First-principles data

HSE06 gives sulvanite NbCu₃Se₄ a formation energy per atom of -0.7 eV/atom.
optB86b-vdW predicts that Tm(OH)3 (Pna21) has a formation energy per atom of -2.0 eV/atom.
r2SCAN predicts that RbCrSe (P4/nmm) has a formation energy per atom of -0.7 eV/atom.
r²SCAN+rVV10 gives rhombohedral Au₃Cs₂P₂H (#166) a formation energy per atom of -0.4 eV/atom.